Calculated properties

With PBE+D3(BJ), we obtain for Cd3SSeTe (Cc, No. 9) (remark: doubtful) a hole conductivity effective mass (directional harmonic mean) of 0.196 m_e.
With PBE, we obtain for strontium magnesium fluoride (Cmc21, No. 36) (biaxially strained by +2% in the (001) plane) (remark: doubtful) a hole conductivity effective mass (directional harmonic mean) of 7.944 m_e.
With PBEsol, we obtain for K2RbBiCl6 (Fm-3m, No. 225) (at p = 4.5 GPa) a hole conductivity effective mass (directional harmonic mean) of 0.628 m_e.
With PBEsol, we obtain for Hf3ZrO8 (Amm2, No. 38) ([100] axis strained uniaxially by +0.8%) (remark: doubtful) a hole conductivity effective mass (directional harmonic mean) of 1.186 m_e.
Calculations on ferroelectric lithium tantalate (R3c, No. 161) with PBE (remark: doubtful) yield a hole conductivity effective mass (directional harmonic mean) of 1.960 m_e.
With GLLB-SC, we obtain for ScTaO4 (I-4m2) (-1.5% uniaxial strain along [100]) a hole conductivity effective mass (directional harmonic mean) of 2.404 m_e.
With rVV10, we obtain for InGaSSe (P-6m2, No. 187) (remark: doubtful: the gap is so narrow that the bands may be inverted) a hole conductivity effective mass (directional harmonic mean) of 0.313 m_e.
Calculations on LuGaO3 (Cm, No. 8) with PBEsol (remark: doubtful) yield a hole conductivity effective mass (directional harmonic mean) of 4.929 m_e.
Calculations on Pb2ZrHfO6 (Pmm2) with PBEsol (remark: doubtful) yield a hole conductivity effective mass (directional harmonic mean) of 0.561 m_e.
Calculations on Cs2SiP2 (Ibam, No. 72) ([010] axis strained uniaxially by -1.5%) with PBEsol yield a hole conductivity effective mass (directional harmonic mean) of 0.701 m_e, a total energy per atom referenced to zero strain of 0.743 meV atom⁻¹ and a uniaxial normal stress (compression negative) of -0.497 GPa.
With LDA, we obtain for YBi2O4Cl (P4/mmm, No. 123) ([001] axis strained uniaxially by +2.25%) (remark: doubtful) a hole conductivity effective mass (directional harmonic mean) of 0.896 m_e.
With GLLB-SC, we obtain for Li2GaAlO4 (C2/m, No. 12) (remark: doubtful) a hole conductivity effective mass (directional harmonic mean) of 1.358 m_e.
With LDA, we obtain for LaYGa2O6 (P4/mmm) (at 12 GPa) (remark: doubtful) a hole conductivity effective mass (directional harmonic mean) of 0.636 m_e.
Calculations on Ba3Zr2SnO9 (P4/mmm, No. 123) with r2SCAN yield a hole conductivity effective mass (directional harmonic mean) of 1.348 m_e.
With r2SCAN, we obtain for NaSbF6 (Fm-3m) (+1.6% uniaxial strain along [110], other dimensions held) (remark: doubtful) a hole conductivity effective mass (directional harmonic mean) of 5.626 m_e.
Calculations on SbB5N6 (Cm, No. 8) (lattice fixed to that of AlB5N6) with LDA yield a hole conductivity effective mass (directional harmonic mean) of 0.723 m_e.
With PBE+D3(BJ), we obtain for alpha-Bi2SeO5 (ε = +1.5% along [001], all other strain components zero) a hole conductivity effective mass (directional harmonic mean) of 1.808 m_e, a total energy per atom referenced to zero strain of 0.954 meV atom⁻¹ and a uniaxial normal stress (compression negative) of 1.645 GPa.
Calculations on a 2D sheet of HfZrSe4 (uniaxial strain of +2% parallel to the shortest primitive vector) with LDA (remark: doubtful: the gap is so narrow that the bands may be inverted) yield a hole conductivity effective mass (directional harmonic mean) of 0.149 m_e.
With TASK, we obtain for In2GaP3 (I-4m2, No. 119) (-3% (110) biaxial strain, out-of-plane dimension fixed) a hole conductivity effective mass (directional harmonic mean) of 0.244 m_e.
Calculations on orthorhombic CaHfO3 (Pnma) (+1% biaxial strain in the (100) plane) with PBE yield a hole conductivity effective mass (directional harmonic mean) of 0.883 m_e.
With PBEsol, we obtain for magnesium tantalate (P42/mnm, No. 136) ([001] axis strained uniaxially by -0.8%) (remark: doubtful) a hole conductivity effective mass (directional harmonic mean) of 1.994 m_e.
With r2SCAN+rVV10, we obtain for Sn4S5Se3 (Cm, No. 8) (remark: doubtful) a hole conductivity effective mass (directional harmonic mean) of 0.688 m_e.
Calculations on boron nitride (P-6m2, No. 187) with vdW-DF (remark: doubtful) yield a hole conductivity effective mass (directional harmonic mean) of 0.992 m_e.
Calculations on GaAlNP (P3m1) with LAK (remark: doubtful: the gap is so narrow that the bands may be inverted) yield a hole conductivity effective mass (directional harmonic mean) of 0.342 m_e.
Calculations on MgZnSSe (P3m1) (+1.2% biaxial strain in the (0001) plane) with GLLB-SC yield a hole conductivity effective mass (directional harmonic mean) of 0.408 m_e.
Calculations on LiBiSe2 (P4mm, No. 99) with PBE (remark: doubtful: the gap is so narrow that the bands may be inverted) yield a hole conductivity effective mass (directional harmonic mean) of 0.159 m_e.
With SCAN, we obtain for InGaAl2N4 (P-42m, No. 111) a hole conductivity effective mass (directional harmonic mean) of 0.511 m_e.
Calculations on aluminum trichloride (R-3, No. 148) (lattice fixed to that of FeCl3) with r2SCAN+rVV10 yield a hole conductivity effective mass (directional harmonic mean) of 1.291 m_e.
Calculations on Ga2B3N3P2 (Cm, No. 8) (at p = 5 GPa) with PBEsol yield a hole conductivity effective mass (directional harmonic mean) of 0.368 m_e.
With PBE, we obtain for tungsten triselenide (P21/c, No. 14) a hole conductivity effective mass (directional harmonic mean) of 0.706 m_e.
Calculations on aluminum orthophosphate tridymite (P63mc, No. 186) (+2.4% (0001) biaxial strain, out-of-plane dimension fixed) with PBE+D4 (remark: doubtful) yield a hole conductivity effective mass (directional harmonic mean) of 1.780 m_e.
With PBEsol, we obtain for Ba2CaTi3O9 (P4/mmm, No. 123) (remark: doubtful) a hole conductivity effective mass (directional harmonic mean) of 1.259 m_e.